DFT results

gallium arsenide, Fe in an interstitial position, charge q = 0, 2S = 2 / PBEsol (partly with r2SCAN force constants) + T-matrix (remark: not checked against measurements; leaves out scattering by the defect's spin or reorientation) / lowest resonant phonon-scattering frequency, sharp or broad, from the scattering phase shifts: 3.2 THz
zinc-blende BP [F-43m], interstitial As, charge -1 / HSE06 (partly with r2SCAN force constants) + T-matrix (remark: not checked against measurements; from a small supercell, whose images affect the defect strongly) / lowest resonant phonon-scattering frequency, sharp or broad, from the scattering phase shifts: 4.1 THz
diamond cubic Si [Fd-3m], Ti on Si's site, neutral / HSE06 (partly with r2SCAN force constants) + T-matrix (remark: not checked against measurements; from a small supercell, whose images affect the defect strongly) / lowest resonant phonon-scattering frequency, sharp or broad, from the scattering phase shifts: 2.8 THz
beta-Ga2O3 [C2/m], Mo on Ga's site, tetrahedral Ga site, charge +1, 2 unpaired electrons / r2SCAN + T-matrix (remark: not checked against measurements; the defect's scattering is probably a little low; a charged defect's resonance can depend on the cell's size; leaves out scattering by the defect's spin or reorientation) / lowest resonant phonon-scattering frequency, sharp or broad, from the scattering phase shifts: 1.6 THz
zinc-blende GeSi, Cr in an interstitial position, ordered approximant, q = +1 defect with 5 unpaired e⁻ / PBEsol (partly with r2SCAN force constants) + T-matrix (remark: not checked against measurements; leaves out scattering by the defect's spin or reorientation; the real, disordered material conducts heat much less well) / lowest resonant phonon-scattering frequency, sharp or broad, from the scattering phase shifts: 4.4 THz
C [Fd-3m], interstitial F, neutral, 1 unpaired electron / PBEsol (partly with r2SCAN force constants) + T-matrix (remark: not checked against measurements; leaves out scattering by the defect's spin or reorientation; from a small supercell, whose images affect the defect strongly; rough, as an atom is too loosely held to be harmonic) / lowest resonant phonon-scattering frequency, sharp or broad, from the scattering phase shifts: 2.7 THz
wurtzite AlN [P63mc], K on Al's site, charge -2 / HSE06 (partly with r2SCAN force constants) + T-matrix (remark: not checked against measurements; the defect's scattering is probably a little low; a charged defect's resonance can depend on the cell's size) / lowest resonant phonon-scattering frequency, sharp or broad, from the scattering phase shifts: 3.9 THz
indium gallium zinc oxide [#160], Sb-for-Zn substitution, ordered model, q = +2, S = 1/2 / r2SCAN + T-matrix (remark: not checked against measurements; the defect's scattering is probably a little low; a charged defect's resonance can depend on the cell's size; leaves out scattering by the defect's spin or reorientation; the real, disordered material conducts heat much less well) / lowest resonant phonon-scattering frequency, sharp or broad, from the scattering phase shifts: 1.6 THz
sapphire (aluminum oxide), Au-for-Al substitution, net charge +2 e / PBEsol (partly with r2SCAN force constants) + T-matrix (remark: not checked against measurements; the defect's scattering is probably a little low; a charged defect's resonance can depend on the cell's size) / lowest resonant phonon-scattering frequency, sharp or broad, from the scattering phase shifts: 4.3 THz
zinc-blende silicon carbide, Hf-for-C substitution, neutral, Hf relaxed off-center, resembling a vacancy-interstitial pair / HSE06 (partly with r2SCAN force constants) + T-matrix (remark: not checked against measurements; from a small supercell, whose images affect the defect strongly) / lowest resonant phonon-scattering frequency, sharp or broad, from the scattering phase shifts: 3.2 THz
AlSb [F-43m], interstitial Zn, neutral / PBEsol (partly with r2SCAN force constants) + T-matrix (remark: not checked against measurements) / lowest resonant phonon-scattering frequency, sharp or broad, from the scattering phase shifts: 3.2 THz